{"compound": "titanium substituted on an W site at the coincidence interface of tetragonal WSi2(110) with Si-terminated 3C-polytype SiC(111)", "system": "A = 0.71 nm² per solute, coincidence lattice of 4:9 surface meshes, azimuthal rotation 0.2°, SiC strained by -1.7% and -2.5%", "method": "PBEsol", "remark": "not checked against measurements; an idealized interface, with no sites tried inside the SiC", "minimum segregation energy over all sites, relative to a substitutional site in bulk WSi2 (negative if bound) [eV]": -0.27}
{"compound": "one Cl atom on free-standing graphene with a divacancy whose 4 rim atoms are replaced by O", "method": "HSE06-D3(BJ) on r2SCAN+rVV10 geometries", "remark": "r2SCAN+rVV10 missed the one such barrier measured; bonds of the sheet break open; the atom probably desorbs more easily than it passes; partly strain, at r2SCAN+rVV10's lattice constant", "Ea for sheet penetration from the landing site [eV]": 2.68}
{"compound": "substrate-free ZrO2 film 6 cation layers thick, cut parallel to the (101) plane of the tetragonal P42/nmc crystal", "system": "bare slab, Dy-doped in the central layers, 2 Zr replaced and 1 O removed per 45 Å² cell, indexed to a 3.6 × 3.6 × 5.2 Å cell", "method": "r2SCAN+rVV10", "remark": "not checked against measurements; the doped film is only metastable", "E_sol per Dy (bixbyite Dy2O3 → monoclinic ZrO2) [eV per Dy]": -0.127, "absolute value of the change in the vacuum potential jump on dopant incorporation [eV]": 0.04}
{"compound": "Ru-site Hf in amorphous Ru70Ta30", "system": "mean of the per-site values", "method": "PBEsol on r2SCAN geometries", "remark": "the same calculation in r2SCAN missed its lab check; a learned potential made the glass; some hops differ from the host atom's; only 2 sites gave a value; sites were chosen for an easy hop of the host's atom", "ΔQ relative to Ru self-diffusion (ΔEm − Eb, vacancy mechanism, Eb > 0 for attraction) [eV]": -1.22}
{"compound": "amorphous-phase TiSi2O6", "system": "reaction Ti-O + NH3 → Ti-NH2 + H-O of one molecule with one Ti-O bond, local geometry of one site picked for a low-energy final state: 2.18 Å bond from the attacked Ti (6 O ligands) to the leaving O (bound to 3 Ti, angles to the bond 92° and 98°)", "method": "transition-state theory on r2SCAN+rVV10", "remark": "not checked against measurements; a learned potential made the glass; other bonds change too; may be several orders of magnitude too high; the search is unsure in glasses with a metal; no tunnelling or back reaction", "log₁₀ k_eff (effective rate per bond in s⁻¹, equilibrium with 1 bar gas, 25 °C)": -4.5}
{"compound": "otherwise clean InAs(001)-β2(2×4)", "system": "reaction AsH2C(CH3)3(g) + CH3* → AsHC(CH3)3* + CH4(g) (exchange with a surface group; the molecule's H atom bonds to the surface group's C atom, and the rest of the molecule stays on the surface) at a surface In atom at the trench's edge, a neighbouring As bears H, 2.96 nm² cell", "method": "r2SCAN+rVV10", "remark": "not checked against measurements", "activation energy from the adsorbed state [eV]": 1.31, "transition-state energy relative to the separated reactants [eV]": 0.34, "Eb,rev referenced to the adsorbed products [eV]": 1.37}
{"compound": "originally bare (1-102) face of alpha-Al2O3 with 0.8 oxygen atoms removed per square nanometer and 2 Cl put in place of each", "system": "reaction O(surface) + Cl2(g) → 2 Cl(surface) + 1/2 O2(g), in-plane supercell area: 1.22 nm2", "method": "rev-vdW-DF2//r2SCAN+rVV10", "remark": "not checked against measurements", "mean reaction energy between zero coverage and this coverage [eV]": -0.32}
{"compound": "(0001)-oriented beta-Si3N4 with surface concentrations of 6.0 NH2/nm2 and 6.0 NH/nm2", "system": "reaction N-Ti(NMe2)3* + N2H4 → N-Ti(NMe2)2(NHNH2)* + HNMe2 (co-reactant's ligand exchange; following N-H* + Ti(NMe2)4 → N-Ti(NMe2)3* + HNMe2; the grafted Ti is bonded to one NH of the surface), computational cell spanning 1.50 nm^2", "method": "RPBE//r2SCAN+rVV10", "remark": "not checked against measurements", "reactant adsorption energy (negative if bound) [eV]": 0.29, "E(separated products) − E(separated reactants) [eV]": -0.42, "overall reaction energy at the most favourable site found (isolated reactants → isolated products) [eV]": -0.51, "net energy change for adsorption plus surface reaction, starting from separated reactants and excluding product desorption [eV]": 0.80, "energy of desorption of the volatile reaction product [eV]": -1.22}
{"compound": "amorphous-phase Ga2O3", "system": "one N2 molecule, lowest-energy site in one cell, centered 2.19 Å from the nearest atom of the pristine glass, shortest contact N–O 2.51 Å", "method": "PBE0-D3(BJ) on r2SCAN+rVV10 geometries", "remark": "not checked against measurements; a learned potential made the glass; bonds of the glass change", "E_sol (vs. free gas, < 0 if bound) [eV]": 1.08}
{"compound": "intermetallic Ni3Al", "space_group": "Pm-3m", "system": "diffusion of interstitial N, rate-limiting transition state for 3D diffusion, N with 3 Ni and 1 Al neighbors", "method": "r2SCAN", "remark": "run without spin, though r2SCAN would give the crystal moments", "closest N-Ni contact [Å]": 1.72, "closest N-Al contact [Å]": 1.84, "N offset from the nearest ideal Ni position [Å]": 1.41, "jump length λ of the nitrogen atom [Å]": 2.49}
{"compound": "one H2S molecule on suspended single-layer hexagonal BN with a 10-atom vacancy of two fused hexagonal rings, each of the 8 rim atoms bearing one H", "system": "permeation TS, relaxed defect asymmetric about the sheet plane, one side designated upper", "method": "r2SCAN+rVV10", "adsorbate harmonic frequency with the sheet frozen (7th highest mode) [cm^-1]": 119}
{"compound": "Hf0.5Zr0.5O2:Ba (Pca2₁, 3.12% cation-site substitution, 1.56% of O sites vacant for charge balance)", "system": "in-plane lattice fixed to the polar phase's (111) plane at -2% biaxial strain, most stable orientation of this phase, one Zr16Hf15BaO63 special quasirandom structure", "method": "LDA", "remark": "not checked against measurements", "smallest pseudocubic lattice constant [Å]": 4.965, "intermediate edge length of the pseudocubic cell [Å]": 5.000, "largest of the three pseudocubic cell lengths [Å]": 5.172}
{"compound": "Mo((CH3)3CN)2Cl2 adsorbed on Mo(110) precovered with 2.3 (CH3)3CN per nm²", "system": "periodic surface cell of 1.75 square nanometres", "method": "RPBE//rev-vdW-DF2", "remark": "the same calculation in rev-vdW-DF2 missed its lab check on clean surfaces; it may split as it lands; an adsorbed state may be short-lived", "E_ads − E_ads(clean surface), positive if weaker [eV]": 3.98}
{"compound": "Si vacancy close to the interface of a Si0.5Ge0.5 epilayer pseudomorphically strained to Si(001)", "system": "2.0 Å deep on the Si side of interface 1, 4 Si bonds at the site", "method": "HSE06", "remark": "one site in one model; one charge is only metastable; a nearby site is lower; a lower state of another sort isn't counted; this method missed its lab check", "(+2/0) charge transition level above the Si VBM [eV]": 0.09, "(+2/0) charge transition level below the CBM of Si [eV]": 1.03, "trap energy ET − EV for the +1/0 transition, with respect to the Si0.5Ge0.5 valence band [eV]": -0.43, "EC − Et (+1/0, Si0.5Ge0.5) [eV]": 1.16, "(+1/0) charge transition level above the Si VBM [eV]": 0.08, "(+1/0) charge transition level below the CBM of Si [eV]": 1.04}
{"compound": "the aqueous cleavage of the Si-Ge bond of SiH2F-GeH3 (a cluster model of SiGe) by F⁻", "system": "3 further explicit waters, etchant at 1 mol/L, associative path", "method": "ωB97M-V/SMD//B3LYP-D4", "remark": "this method missed its lab check", "electronic energy of TS2 (Si-Ge bond cleavage) relative to the separated reactants [kJ/mol]": -23.9, "electronic energy of the bond-cleaved second intermediate (new substituent at the center) measured from the reactants at infinite separation [kJ/mol]": -28.0}
{"compound": "•N≡Si2Ga dangling bond with an added H, near the interface of Si3N4 on polar-face Al0.25Ga0.75N", "system": "1.4 Å deep in a-Si3N4 beyond interface no. 1 (metal-polar Al0.25Ga0.75N(0001))", "method": "HSE06", "remark": "one site in one model; shallow levels aren't counted; a lower structure may be missing; the defect moves or rebonds away from this site; the carrier is trapped on other atoms nearby", "thermodynamically stable charge state for EF at the Al0.25Ga0.75N valence band maximum [e]": 2, "thermodynamically stable charge state at EF = E_CBM in Al0.25Ga0.75N [e]": 0.00}